DFT results

At the DFT (r2SCAN) level, the (10-17) surface of NaSrBr3 in R-3 shows a surface energy of 0.18 J/m². According to DFT (r2SCAN), a (010) slab of Sr4CoSbO8 in Cmmm has a surface energy of 0.76 J/m². According to DFT (r2SCAN), a (01-12) slab of Li2Mg3Si2 in R-3m has a surface energy of 0.68 J/m². According to DFT (r2SCAN), a (20-1) slab of silica in Cm (remark: may be polar) has a surface energy of 1.09 J/m². In experiments on SiO2 (amorphous), the mean surface energy is 0.259 J/m² (296 K, surface in air, HF solution calorimetry). According to DFT (r2SCAN), a (101) slab of CaGaAs in Pnma has a surface energy of 0.73 J/m². According to DFT (r2SCAN), the (301) surface of VRh8 in I4/mmm has a surface energy of 2.30 J/m². At the DFT (r2SCAN) level, a (11-20) slab of Y3ZnIn2 in P-3m1 shows a surface energy of 1.01 J/m². According to DFT (r2SCAN), the (11-23) surface of Ca3CoRhO6 in R-3c has a surface energy of 1.21 J/m².